First-principles data

- AlHCl₂ adsorbed on the Al/Sc termination of Al₃Sc(111): r²SCAN+rVV10//rev-vdW-DF2 (remark: the same calculation in rev-vdW-DF2 missed its lab check) surface binding energy of the adsorbate, Eb (negative if bound) -1.79 eV, ΔEf (vs. Al(s), HCl(g), H₂(g)) -3.46 eV
- 4H-SiC (P6₃mc), Be(Si), at a hexagonal (h) Si lattice site, total spin moment 1 μB in the -1 charge state and 0 μB in the -2 charge state: HSE06 + one-dimensional multiphonon theory (remark: the carrier changes its orbital on the way; from an extrapolated curve; near or past the s-wave limit, so it only shows fast capture; such values missed their lab check badly, and real capture can be far faster) hole capture cross-section σp at room temperature via direct multiphonon emission, defect charge q = -2 before capture 9.2e-14 cm², hole capture cross-section σp at 150 K via direct multiphonon emission, defect charge q = -2 before capture 1.6e-13 cm², hole capture cross-section σp at 450 K via direct multiphonon emission, defect charge q = -2 before capture 7.9e-14 cm², nonradiative hole capture coefficient at room temperature, direct multiphonon emission, for a centre initially in charge state -2 8.4e-07 cm³/s, activation energy of the hole capture cross section near 300 K for charge state -2 -0.01 eV
- InGaZnO₄:Be (R3m) at a doping concentration of 7.7×10²⁰ cm⁻³ (6.25% of Zn replaced), non-SOC calculation, crystal with distinct Ga and Zn layers, ordered array of charge-neutral dopants, undoped lattice constants from r2SCAN: LAK on r²SCAN geometries (remark: not checked against measurements) free carriers per dopant in the host bands 0.00
- interstitial Rh atom in fluorinated silicate glass (SiOF) containing 7% F, charge state +1, EF at midgap, averaged over the lowest-energy site of each cell: PBEsol on r²SCAN geometries (remark: not checked against measurements; the glass is a bond-switching model) heat of solution relative to bulk Rh 4.86 eV, E_sol (ref. free Rh atom) -1.81 eV
- isolated neutral Tl–Tl atom pair, lowest electronic state found, interaction energy divided by the bare nuclear Coulomb repulsion: scalar-relativistic r²SCAN (remark: not checked against measurements) V(r)/[Z₁Z₂e²/(4πε₀r)] at a separation of 1 Å 0.00441, V(r)/[Z₁Z₂e²/(4πε₀r)] at a separation of 1.1 Å 0.00313
- an isolated pair of neutral Be and Ta atoms, lowest electronic state found, relative to the separate atoms: scalar-relativistic MP2 (remark: not checked against measurements; lacks spin-orbit coupling, which matters here) interatomic potential energy U(r) at r = 0.7 Å 155.8 eV, interatomic potential energy U(r) at r = 0.8 Å 94.74 eV, interatomic potential energy U(r) at r = 0.9 Å 57.91 eV, interatomic potential energy U(r) at r = 1 Å 35.70 eV, interatomic potential energy U(r) at r = 1.1 Å 22.45 eV, interatomic potential energy U(r) at r = 1.2 Å 14.64 eV
- missing Si atom close to the Si₄O₅N₂/Si(001) heterointerface, site with 4 bonded Si neighbours, 3.3 Å into Si from interface 2: HSE (remark: one site in one model; shallow levels aren't counted; includes a wider rearrangement of the stack; the carrier is trapped on other atoms nearby; probably a metastable form) most stable defect charge state with the Fermi energy at the top of the silicon valence band 1 e, most stable charge state for a Fermi level at the Si conduction-band edge -2 e
- the gas-phase dissociation Ga(SiH3)⁻ → Ga + SiH3⁻: ωB97M-V//ωB97X-D3(BJ) (remark: not checked against measurements) dissociation energy D_0 1.40 eV